Q: What does DD-PBE0 on HSE06 geometries give for the Na-Zn pair (Na<sub>i</sub>–Zn<sub>Si</sub>) in diamond cubic elemental silicon (space group Fd-3m) (charge 0, spin 1/2, about Cs symmetry, nucleus: Na with 1 Zn at 2.50 Å and 9 Si at 2.54 to 2.83 Å, part of the defect, 2.77 Å from the atom with the most spin) (remark: probably depends on the cell's size; the isotropic part lacks core polarization)?
A: The a<sub>iso</sub>(²³Na) is -1.74 MHz and the ²³Na dipolar hyperfine coupling T (A∥ = a<sub>iso</sub> + 2T) is 1.65 MHz.

Task: estimate the r2SCAN on HSE06 geometries result for the Ti-Na pair (Ti<sub>Mg</sub>–Na<sub>Mg</sub>) in MgO (magnesium monoxide) (space group Fm-3m) (charge 0, spin 1/2, about Cs symmetry, nucleus: Na with 6 O at 2.19 to 2.24 Å, part of the defect, 2.97 Å from the atom with the most spin) (remark: the isotropic part lacks core polarization).
Answer: a<sub>iso</sub>(²³Na) -0.28 MHz and ²³Na dipolar hyperfine coupling T (A∥ = a<sub>iso</sub> + 2T) 0.78 MHz